Computed values

monoclinic K₂PdF₄ (C2/m) by r²SCAN → B/G 2.45, longitudinal speed of sound 3.66 km/s, transverse sound velocity 1.88 km/s, Debye-averaged speed of sound 2.11 km/s, Debye temp. 243 K, minimum lattice thermal conductivity 0.62 W m-1 K-1